{"formula": "rock-salt BaSe", "xc": "DFT (PBEsol)", "hole effective mass mh* harmonically averaged over directions [m_0]": 0.457}
{"formula": "Sn₅SSe₅Te₄", "sg": "#156", "xc": "DFT (PBE)", "remark": "doubtful: the average over energy may be far from the value at the Fermi level itself, and can even change the other way", "DOS near EF (about ±0.4 eV) [states/eV per atom]": 0.371}